First-principles data

monoclinic Ti₃VPd₈ in C2/m was studied in HSE06 (remark: doubtful: it includes the strain energy of another functional's geometry), where its enthalpy of mixing ΔH_mix from the Immm end members VPd₂ and TiPd₂ equals -32.74 meV/atom.